First-principles data

K2Ni9In2Sn5 in P-3m1 / r2SCAN+rVV10 / volume: 19 Å³ per atom
Ag8CrV7F48 in #12 / r²SCAN / volume: 14 Å³ per atom
Bi2O(SeO3)2(001) in #2 / HSE06, as a correction to r2SCAN+rVV10 / ionisation energy by HSE06: 6.92 eV / electron affinity by HSE06 at the most stable face: 2.86 eV
K2CuAlAs2 in #72 / HSE06 / theoretical band gap: 1.5 eV
Sr5NiPd2Zn2 in #36 / r²SCAN / bulk modulus: 31 GPa
GeAs2O7 in #14 / r²SCAN / net moment: 0.0 μB per atom
BaBe13 in #174 / r²SCAN / volume: 12 Å³ per atom
Co2AgTe(01-12) in #164 / r²SCAN (remark: perhaps lowered by a distortion) / surface energy: 0.2 J/m²